DFT results

DFT (r2SCAN) run on tetragonal NbPd2Pt5 (I4/mmm) finished: absorptive part of the interband relative permittivity at 3 eV = 19, absorptive part of the interband relative permittivity at 5 eV = 5.5
DFT (r2SCAN) run on orthorhombic La2Pd5Zn4 (Fmmm) finished: absorptive part of the interband relative permittivity at 0.5 eV = 91, absorptive part of the interband relative permittivity at 0.75 eV = 51, absorptive part of the interband relative permittivity at 1 eV = 36, absorptive part of the interband relative permittivity at 1.25 eV = 28, absorptive part of the interband relative permittivity at 1.5 eV = 24, absorptive part of the interband relative permittivity at 2 eV = 13
DFT (r2SCAN) run on orthorhombic CaPd6In5 (Cmmm) finished: absorptive part of the interband relative permittivity at 3 eV = 9.2, absorptive part of the interband relative permittivity at 5 eV = 6.9
DFT (r2SCAN) run on orthorhombic CaAgIn (Pnma) finished: absorptive part of the interband relative permittivity at 0.5 eV = 46, absorptive part of the interband relative permittivity at 0.75 eV = 41, absorptive part of the interband relative permittivity at 1 eV = 37, absorptive part of the interband relative permittivity at 1.25 eV = 33, absorptive part of the interband relative permittivity at 1.5 eV = 27, absorptive part of the interband relative permittivity at 2 eV = 22
DFT (r2SCAN) run on hexagonal YPt2B (P6222) finished: absorptive part of the interband relative permittivity at 3 eV = 13, absorptive part of the interband relative permittivity at 5 eV = 10
DFT (r2SCAN) run on tetragonal Y4ZnAl3 (P4/mmm) finished: absorptive part of the interband relative permittivity at 0.5 eV = 14, absorptive part of the interband relative permittivity at 0.75 eV = 11, absorptive part of the interband relative permittivity at 1 eV = 14, absorptive part of the interband relative permittivity at 1.25 eV = 25, absorptive part of the interband relative permittivity at 1.5 eV = 36, absorptive part of the interband relative permittivity at 2 eV = 30
DFT (r2SCAN) run on A15 V3Pt (Pm-3n) finished: absorptive part of the interband relative permittivity at 0.5 eV = 114, absorptive part of the interband relative permittivity at 0.75 eV = 72, absorptive part of the interband relative permittivity at 1 eV = 52, absorptive part of the interband relative permittivity at 1.25 eV = 51, absorptive part of the interband relative permittivity at 1.5 eV = 53, absorptive part of the interband relative permittivity at 2 eV = 39
r2SCAN+rVV10 run on monoclinic KTl2IrBr8 (P2/m) finished: absorptive part of the interband relative permittivity at 3 eV = 2.2, absorptive part of the interband relative permittivity at 5 eV = 2.0
r2SCAN+rVV10 run on cubic Cu3TiTe4 (P-43m) finished: absorptive part of the interband relative permittivity at 0.5 eV = 8.9, absorptive part of the interband relative permittivity at 0.75 eV = 3.1, absorptive part of the interband relative permittivity at 1 eV = 4.0, absorptive part of the interband relative permittivity at 1.25 eV = 1.8, absorptive part of the interband relative permittivity at 1.5 eV = 1.6, absorptive part of the interband relative permittivity at 2 eV = 9.4
DFT (r2SCAN) run on orthorhombic Ba2Mg5In5 (Pmmm) finished: absorptive part of the interband relative permittivity at 3 eV = 11, absorptive part of the interband relative permittivity at 5 eV = 2.6
DFT (r2SCAN) run on monoclinic Zr2Au (C2/m) finished: absorptive part of the interband relative permittivity at 0.5 eV = 65, absorptive part of the interband relative permittivity at 0.75 eV = 46, absorptive part of the interband relative permittivity at 1 eV = 39, absorptive part of the interband relative permittivity at 1.25 eV = 34, absorptive part of the interband relative permittivity at 1.5 eV = 29, absorptive part of the interband relative permittivity at 2 eV = 23
DFT (r2SCAN) run on Cu2ZnSbS4 (I-42m) finished: absorptive part of the interband relative permittivity at 3 eV = 6.2, absorptive part of the interband relative permittivity at 5 eV = 6.8
DFT (r2SCAN) run on La3Rh2Ag2Ge4 (Immm) finished: absorptive part of the interband relative permittivity at 3 eV = 11, absorptive part of the interband relative permittivity at 5 eV = 8.0
DFT (r2SCAN) run on rhombohedral SrRh(BO3)2 (R-3) finished: absorptive part of the interband relative permittivity at 3 eV = 4.0, absorptive part of the interband relative permittivity at 5 eV = 4.2
DFT (r2SCAN) run on Ti4MoCo5 (P4/mmm) finished: absorptive part of the interband relative permittivity at 3 eV = 29, absorptive part of the interband relative permittivity at 5 eV = 9.6
DFT (r2SCAN) run on tetragonal HfCoIn5 (P4/mmm) finished: absorptive part of the interband relative permittivity at 0.5 eV = 35, absorptive part of the interband relative permittivity at 0.75 eV = 24, absorptive part of the interband relative permittivity at 1 eV = 28, absorptive part of the interband relative permittivity at 1.25 eV = 29, absorptive part of the interband relative permittivity at 1.5 eV = 25, absorptive part of the interband relative permittivity at 2 eV = 22